According to r2SCAN, Sn-doped polar orthorhombic Hf0.5Zr0.5O2 (Pca2₁) with Sn on 6.25% of cation sites (stress-free, one quasi-random Hf15Zr15Sn2O64 cell) (remark: not checked against measurements) has a unit-cell edge length a of 5.275 angstrom, a cell parameter b of 5.047 angstrom and a lattice constant c of 5.080 angstrom. According to ωB97M-V//r2SCAN+rVV10, the reaction Ga* + F* + HI(g) → GaI* + HF(g) at a top Ga atom (originally bonded to 3 F and 2 O) on fluorinated β-Ga2O3(010), θ(F) = 11.6 nm⁻² (1.37 nm² cell) (remark: not checked against measurements; the surface is metastable, as it has a lower form) has a reaction energy of ligand uptake of -0.72 eV.